crystal  system  theory  remark  net s spin on the atom (in its PAW sphere) [electrons]  net p spin on the atom (in its PAW sphere) [electrons]
amorphous form of InGaZnO₄  O atom (neighbours Ga at 1.88 Å (which has 4 O), Zn at 2.03 Å (4 O), In at 2.24 Å (5 O), In at 2.30 Å (5 O); 3.74 Å from the defect) at an O vacancy holding two H (charge +1; as H2; the missing O was bonded to 2 In and 1 Ga; nearest metals In at 2.1 Å, Ga at 2.3 Å, In at 3.0 Å, Ga at 3.7 Å and Ga at 3.8 Å)  LAK on r²SCAN geometries  a learned potential made the glass; it may ionize in a larger cell; this form is never the stable one in HSE06  0.007  0.032